Calculated properties

tetragonal LaMnSi2 (P4/mmm)
functional: DFT-PBEsol
mass density: 6.541 g/cm^3
mean nearest-neighbour distance: 2.599 Å
length of lattice vector a: 3.010 Å
c lattice constant: 7.006 Å
avg. NN distance at the Si site (5 neighbors): 2.465 Å

orthorhombic Cd2InN (Cmcm)
functional: DFT-PBE
mass density: 7.061 g/cm^3
mean nearest-neighbour distance: 2.473 Å
length of lattice vector a: 3.544 Å
b lattice parameter: 21.55 Å
c lattice constant: 4.355 Å
avg. 1NN shell distance (Cd site): 2.382 Å

tetragonal Ni2NCl (P-4m2)
functional: DFT-PBEsol
mass density: 5.574 g/cm^3
mean nearest-neighbour distance: 1.959 Å
length of lattice vector a: 2.924 Å
c lattice constant: 5.813 Å
avg. NN distance at the Ni site (2 neighbors): 1.844 Å

B2 TiAl (Pm-3m)
functional: DFT-PBE
mass density: 3.843 g/cm^3
mean nearest-neighbour distance: 2.759 Å
length of lattice vector a: 3.186 Å
minimum distance from Al to any other atom: 2.759 Å
measured: TiAl (P4/mmm): density = 3.91 g/cm³

GaAs (P63/mmc)
functional: DFT-PBE
mass density: 6.041 g/cm^3
mean nearest-neighbour distance: 2.710 Å
length of lattice vector a: 3.781 Å
c lattice constant: 6.424 Å
minimum distance from Ga to any other atom: 2.710 Å
measured: GaAs (zincblende, F-43m): density = 5.32 g/cm³ (300 K)

hexagonal GaAlNSb (P-6m2)
functional: DFT-PBE
mass density: 4.599 g/cm^3
mean nearest-neighbour distance: 2.394 Å
length of lattice vector a: 4.147 Å
c lattice constant: 5.637 Å
avg. NN distance at the Sb site (3 neighbors): 2.394 Å

GaAlTe3 (Cm)
functional: DFT-PBEsol
mass density: 5.644 g/cm^3
mean nearest-neighbour distance: 2.670 Å
length of lattice vector a: 17.29 Å
b lattice parameter: 4.153 Å
c lattice constant: 8.075 Å
lattice parameter β (conventional cell): 103.3 degrees

trigonal In2GaAl3Sb6 (P3m1)
functional: DFT-PBE
mass density: 4.779 g/cm^3
mean nearest-neighbour distance: 2.726 Å
length of lattice vector a: 4.482 Å
c lattice constant: 22.19 Å
avg. NN distance at the Sb site (4 neighbors): 2.756 Å

monoclinic Sb2Ga3As5 (Cm)
functional: DFT-PBE
remark: doubtful: the cells may differ in a second way, such as a distortion that only some of them made, so their differences needn't come from the stated change
mass density: 5.292 g/cm^3
mean nearest-neighbour distance: 2.562 Å
length of lattice vector a: 6.945 Å
b lattice parameter: 4.044 Å
c lattice constant: 18.50 Å
lattice parameter β (conventional cell): 92.10 degrees

hexagonal cadmium(II) telluride (CdTe) (P6_3/mmc)
functional: DFT-PBE
mass density: 5.682 g/cm^3
mean nearest-neighbour distance: 2.850 Å
length of lattice vector a: 4.936 Å
c lattice constant: 6.648 Å
minimum distance from Cd to any other atom: 2.850 Å
measured: CdTe (zincblende, F-43m): density = 5.87 g/cm³

NaCl-type lanthanum monobismuthide
functional: DFT-PBE
mass density: 7.838 g/cm^3
mean nearest-neighbour distance: 3.328 Å
length of lattice vector a: 6.656 Å
avg. NN distance at the Bi site (6 neighbors): 3.328 Å
measured: a = 6.57 Å (NaCl type (B1))

Ru3PtIrSi5 (P4mm)
functional: DFT-PBE
mass density: 10.40 g/cm^3
mean nearest-neighbour distance: 2.559 Å
length of lattice vector a: 2.950 Å
c lattice constant: 15.25 Å
avg. NN distance at the Ir site (14 neighbors): 2.795 Å

monoclinic Ta2NbMoP4 (Pm)
functional: DFT-PBE
mass density: 8.817 g/cm^3
mean nearest-neighbour distance: 2.481 Å
length of lattice vector a: 5.947 Å
b lattice parameter: 3.346 Å
c lattice constant: 6.385 Å
lattice parameter β (conventional cell): 90.16 degrees

trigonal Hg3Se2Te (P3m1)
functional: DFT-PBEsol
mass density: 7.954 g/cm^3
mean nearest-neighbour distance: 2.688 Å
length of lattice vector a: 4.432 Å
c lattice constant: 21.78 Å
avg. NN distance at the Hg site (4 neighbors): 2.719 Å

cubic dipotassium hexabromoplatinate
functional: DFT-PBE
mass density: 4.235 g/cm^3
mean nearest-neighbour distance: 2.776 Å
length of lattice vector a: 10.57 Å
avg. NN distance at the Pt site (6 neighbors): 2.500 Å
measured: density = 4.66 g/cm³, a = 10.38 Å (K2PtCl6 type (J1_1))

LaYTi2O6 (P4/mmm)
functional: DFT-PBE
mass density: 5.788 g/cm^3
mean nearest-neighbour distance: 2.119 Å
length of lattice vector a: 5.548 Å
c lattice constant: 3.910 Å
avg. NN distance at the Ti site (6 neighbors): 1.960 Å